Computed values

Q: What does r2SCAN meta-GGA give for ScRuZn2 (I4/mmm)?
A: The unscreened plasma energy of free electrons is 5.07 eV, the least unscreened plasma energy over polarisations is 4.34 eV, the lowest plasmon is 15.17 eV, the sunlight absorbed by an opaque piece is 49 %, the daylight through a 10 nm film is 19 % and the width of hyperbolic range is 0.00 eV.

Task: estimate the r2SCAN meta-GGA result for Ti3MoB4 (#6).
Answer: unscreened plasma energy of free electrons 3.57 eV, least unscreened plasma energy over polarisations 2.61 eV, lowest plasmon 22.17 eV, sunlight absorbed by an opaque piece 47 %, daylight through a 10 nm film 21 % and width of hyperbolic range 0.00 eV

Task: estimate the r2SCAN meta-GGA result for Ti2TaRh5 (Pbam).
Answer: unscreened plasma energy of free electrons 2.68 eV, least unscreened plasma energy over polarisations 2.30 eV, lowest plasmon 10.94 eV, sunlight absorbed by an opaque piece 41 %, daylight through a 10 nm film 15 % and width of hyperbolic range 0.00 eV

Q: What does r²SCAN+rVV10 give for Ba2Au3InSb4 (#115)?
A: The unscreened plasma energy of free electrons is 4.43 eV, the least unscreened plasma energy over polarisations is 1.25 eV, the lowest plasmon is 11.03 eV, the sunlight absorbed by an opaque piece is 46 %, the daylight through a 10 nm film is 27 % and the width of hyperbolic range is 0.17 eV.

Q: What does r2SCAN meta-GGA give for Yb2Ni3B6 (#65)?
A: The unscreened plasma energy of free electrons is 2.07 eV, the least unscreened plasma energy over polarisations is 1.60 eV, the lowest plasmon is 19.15 eV, the plasmonic quality −ε1/ε2 at 633 nm is 0.30, the sunlight absorbed by an opaque piece is 40 % and the daylight through a 10 nm film is 26 %.

Task: estimate the r2SCAN meta-GGA result for Mg14ZnSb (#187).
Answer: unscreened plasma energy of free electrons 4.63 eV, least unscreened plasma energy over polarisations 4.28 eV, lowest plasmon 11.52 eV, plasmonic quality −ε1/ε2 at 633 nm 1.7, sunlight absorbed by an opaque piece 16 % and daylight through a 10 nm film 18 %

Q: What does r2SCAN meta-GGA give for Ti6Bi2As (P-62m)?
A: The unscreened plasma energy of free electrons is 1.79 eV, the least unscreened plasma energy over polarisations is 1.52 eV, the lowest plasmon is 17.82 eV, the plasmonic quality −ε1/ε2 at 633 nm is 0.16, the sunlight absorbed by an opaque piece is 44 % and the daylight through a 10 nm film is 29 %.

Q: What does r2SCAN meta-GGA give for La4CoRu3Si4 (#115)?
A: The unscreened plasma energy of free electrons is 2.56 eV, the least unscreened plasma energy over polarisations is 2.42 eV, the lowest plasmon is 8.63 eV, the sunlight absorbed by an opaque piece is 51 %, the daylight through a 10 nm film is 26 % and the width of hyperbolic range is 0.00 eV.

Q: What does r²SCAN+rVV10 give for Ta2CSe2 (#166)?
A: The unscreened plasma energy of free electrons is 3.29 eV, the least unscreened plasma energy over polarisations is 1.11 eV, the lowest plasmon is 21.93 eV, the sunlight absorbed by an opaque piece is 52 %, the daylight through a 10 nm film is 48 % and the width of hyperbolic range is 0.23 eV.

Task: estimate the r²SCAN+rVV10 result for Ba3In4Bi4 (Immm).
Answer: unscreened plasma energy of free electrons 2.92 eV, least unscreened plasma energy over polarisations 2.04 eV, lowest plasmon 10.43 eV, sunlight absorbed by an opaque piece 45 %, daylight through a 10 nm film 23 % and width of hyperbolic range 0.00 eV

Task: estimate the r2SCAN meta-GGA result for SrYCu10 (#47).
Answer: unscreened plasma energy of free electrons 5.32 eV, least unscreened plasma energy over polarisations 3.89 eV, lowest plasmon 7.52 eV, plasmonic quality −ε1/ε2 at 633 nm 0.93, sunlight absorbed by an opaque piece 28 % and daylight through a 10 nm film 41 %

Q: What does r2SCAN meta-GGA give for Mg3Rh2PtZn3 (P-62m)?
A: The unscreened plasma energy of free electrons is 5.05 eV, the least unscreened plasma energy over polarisations is 4.95 eV, the lowest plasmon is 10.72 eV, the plasmonic quality −ε1/ε2 at 633 nm is 0.28, the sunlight absorbed by an opaque piece is 38 % and the daylight through a 10 nm film is 30 %.

Q: What does r2SCAN meta-GGA give for TaCu2Zn (#99)?
A: The unscreened plasma energy of free electrons is 6.22 eV, the least unscreened plasma energy over polarisations is 5.85 eV, the lowest plasmon is 15.42 eV, the plasmonic quality −ε1/ε2 at 633 nm is 0.57, the sunlight absorbed by an opaque piece is 36 % and the daylight through a 10 nm film is 40 %.

Task: estimate the r2SCAN meta-GGA result for LaCu3In2 (Cmmm).
Answer: unscreened plasma energy of free electrons 4.92 eV, least unscreened plasma energy over polarisations 4.47 eV, lowest plasmon 12.27 eV, plasmonic quality −ε1/ε2 at 633 nm 0.46, sunlight absorbed by an opaque piece 38 % and daylight through a 10 nm film 28 %

Task: estimate the r2SCAN meta-GGA result for Pt6InGa (P4/mmm).
Answer: unscreened plasma energy of free electrons 4.41 eV, least unscreened plasma energy over polarisations 4.23 eV, lowest plasmon 21.27 eV, sunlight absorbed by an opaque piece 40 %, daylight through a 10 nm film 10 % and width of hyperbolic range 0.00 eV

Q: What does r2SCAN meta-GGA give for TaNi4Ag (#216)?
A: The unscreened plasma energy of free electrons is 2.96 eV, the lowest plasmon is 8.78 eV, the plasmonic quality −ε1/ε2 at 633 nm is 0.36, the sunlight absorbed by an opaque piece is 36 %, the daylight through a 10 nm film is 23 % and the mean interband ε2 from 800 to 2500 nm is 65.